LiTl2CuS2 (space group Ibam) by hybrid DFT (HSE06) -> computed bandgap 0.97 eV
potassium lead manganese bromide KPbMn₂Br₈ (space group P3̄) by hybrid DFT (HSE06) -> computed bandgap 0.13 eV